Calculated properties

Formula  Space group  Case  Theory  Remark  Result
C2H7N3O2  P-1  at 4 GPa  PET-OMAD-S+D3(BJ) (machine-learned potential)  without LO-TO splitting  highest phonon wavenumber at q = 0 (without LO–TO splitting) 3134 cm⁻¹
monoclinic Lu1 O4 Sb1  P2/c, monoclinic  -  SevenNet-l3i5 (machine-learned potential)  -  lowest optical phonon frequency at Γ (imaginary shown as negative) 97.44 cm⁻¹